Crystal  Space group  Case  Theory  Remark  Result  expt.
hexagonal Ga4 Ti5  P63/mcm  neutral Ti vacancy (VTi) (14-fold site), supercell of 36 atoms  r²SCAN  -  average outward breathing displacement of the defect's nearest neighbours -0.012 Å; displacement d_max of the most displaced host atom 0.100 Å  -
trigonal Pb3 S2 Se1  P-3m1  neutral S on the Se site (SSe), supercell of 36 atoms  GGA-PBEsol  -  average outward breathing displacement of the defect's nearest neighbours -0.061 Å; displacement d_max of the most displaced host atom 0.061 Å  -
cubic Ba2 Hf1 O6 Pb1  Fm-3m  Pb-site Sb (SbPb), 1 in every 4 substituted  GGA-PBEsol  -  computed maximum gap around the Fermi energy 2.177 eV; computed HOMO-LUMO gap 0.000 eV  -
cubic Ga3 In1 Sb4  P-43m  -  PET-MAD-S 1.6+D3(BJ) (machine-learned potential)  -  E_form -0.2 eV per atom  -
Ga3P2As  Imm2  (010) surface, 5.8 Å film  HSE06@PBE  -  ionization energy 5.5 eV  -
LaTi3Si4  Pm  neutral Si vacancy (site 2 of 4), 32-atom cell  GGA-PBEsol  -  density of electronic states g(E) within roughly 0.4 eV on either side of the Fermi level 0.642 states/eV per atom  -
costibite CoSbS  Pmn21  (100) surface, 7.2 Å film  GGA-PBEsol  -  mean nearest-neighbor separation 2.213 Å; slab thickness d between the centres of the outermost atoms 5.441 Å; closest atom–atom distance 2.075 Å  -
orthorhombic MgSiN2  Pna21  (010) surface, 9.7 Å film  PET-OMat-S (machine-learned potential)  -  surface formation energy 2.0 J m⁻²  -
rhombohedral Al1 Cd1 In1 O4  R3m  -  SevenNet-l3i5+D3(BJ) (machine-learned potential)  -  mean atomic volume 12 Å³/atom  -
W3Ge2Si4  C2/m  (010) surface, 4.6 Å film  SCAN  -  density of electronic states g(E) within roughly 0.2 eV on either side of the Fermi level 0.529 states/eV per atom  -
tetragonal Ge1 Hf1 N8 Si4  I-4  -  GFN1-xTB (tight binding)  -  incompressibility 172 GPa  -
rocksalt ZrN(001)  Fm-3m  4.6 Å thick  r²SCAN  -  surface formation energy 1.6 J m⁻²  -
ZnO  F-43m  (110) surface, 9.8 Å film  TPSS  -  electron affinity 4.7 eV  ZnO (P63mc): electron affinity 4.2 eV (approximate value)
ThCr2Si2-type BaRu2As2  -  -  GGA-PBE  -  density of electronic states g(E) within roughly 0.2 eV on either side of the Fermi level 0.366 states/eV per atom  -
GeTe  -  (11-20) film, about 10 Å thick, with Pb for the outermost Ge  PBE0@PBE  doubtful: the step to a band edge, which was taken from another method's bands, may not hold here  electron affinity 3.4 eV  -
orthorhombic I1 In1(001)  Cmcm  7.0 Å thick  GGA-PBEsol  -  computed smallest direct gap 1.744 eV  -